ordered Si<sub>0.5</sub>Ge<sub>1.5</sub>N<sub>2</sub>O [P1, no. 1]; LAK; theoretical largest gap near E<sub>F</sub>: 4.082 eV; theoretical HOMO-LUMO gap: 4.082 eV